First-principles data

formula, space group, system, functional, remark, result
am-SiO2 with 4.1 F per nm² of surface, -, "ligand transfer F* + AlCl3 → Cl* + AlFCl2, which hands Cl to a top Si atom (originally bonded to 3 O and 1 F), cell area 1.45 nm²", r2SCAN+rVV10, "this method missed its lab check on barriers; a higher saddle may lie on the way; one patch of a glass that a learned potential made; the surface is metastable, as it has a lower form", "activation barrier (from the adsorbed state) 1.06 eV; transition-state energy (relative to the separated reactants) 0.17 eV; reverse barrier (from the adsorbed products) 0.81 eV; overall barrier (largest rise from any state to a later one, desorption included) 1.23 eV"
hydroxylated wz-ZnO(0001) (5.6 μ-OH nm⁻²), -, "Sn atom (in C3H10NOSn; bonded to O, C and N, and to 2 O of the surface) of the adsorbed product of the step O-SnMe(NMe2)2* + H2O → O-SnMe(NMe2)(OH)* + HNMe2 (earlier: SnMe(NMe2)3 binds at O-H and loses NMe2 as HNMe2), adsorbed at a surface density of 0.92 × 10¹⁴ per cm²", r2SCAN+rVV10, the slab has an unscreened polarization field; the product may have lower forms, bond length Sn-O 2.12 Å; bond length Sn-C 2.14 Å; bond length Sn-N 2.19 Å; shortest bond length Sn-O (to the surface) 1.96 Å; longest bond length Sn-O (to the surface) 2.13 Å; height above the adsorbate-free surface's top heavy atom 1.3 Å
Mo on the Si site at the (011) twin boundary in MnP-type NiSi, -, solute coverage of one atom per 0.66 nm², RPBE, not checked against measurements, segregation energy from a substitutional site in bulk NiSi (negative if bound) (most stable site) -0.07 eV
WC, P-6m2, "P trapped at a vacancy of C, P next to 6 W and 8 C, including the vacancy's formation, P taken from P2 gas, removed C referred to the pure element", PBEsol on rescaled r2SCAN geometries, not checked against measurements, solution energy (without zero-point energy) -0.07 eV; solution energy (with zero-point energy from r2SCAN) 0.00 eV